First-principles data

| Compound | Symmetry | System | Functional | Remark | Formation enthalpy [eV] |
|---|---|---|---|---|---|
| TaOI2 | - | neutral Ta vacancy in a sheet, 32-atom cell, from the pure elements | DFT (PBEsol) | doubtful: the cell isn't fully relaxed | 5.8 |
| Ag14SnGe | Amm2 | neutral Ag vacancy (site 3 of 7), 32-atom cell, from the pure elements | HSE06 hybrid DFT | doubtful: it includes the strain energy of another functional's geometry | 0.7 |
| monoclinic TiNb2C3 | C2/m | neutral Nb-site vacancy (site 3 of 3), 36-site supercell, all Δμ = 0 relative to the elemental phases | optB88-vdW | doubtful: it includes the strain energy of another functional's geometry | 5.4 |
| monoclinic AuPd8Sr3 | C2/m | neutral Sr on the Pd site (7-fold site), 36-site supercell, all Δμ = 0 relative to the elemental phases | DFT (PBEsol) | - | 0.7 |
| triclinic SnCdPbTe3 | P1 | neutral Cd-site vacancy (site 1 of 2), 36-site supercell, all Δμ = 0 relative to the elemental phases | r2SCAN meta-GGA | doubtful: it includes the strain energy of another functional's geometry | 0.9 |
| monoclinic Ti5RbSe8 | C2/m | neutral Ti-site vacancy (site 3 of 3), 28-site supercell, all Δμ = 0 relative to the elemental phases | rev-vdW-DF2 | doubtful: it includes the strain energy of another functional's geometry | 2.3 |
| trigonal VWS3Se | P3m1 | neutral vanadium-site vacancy (next to 3 S and 3 Se), 36-site supercell, all Δμ = 0 relative to the elemental phases | PET-OMat-S (machine-learned potential) | doubtful: it includes the strain energy of another functional's geometry | 3.8 |
| hexagonal Tl3BO3 | P63/m | neutral Tl-site vacancy, 28-site supercell, all Δμ = 0 relative to the elemental phases | DFT (PBEsol) | - | 1.3 |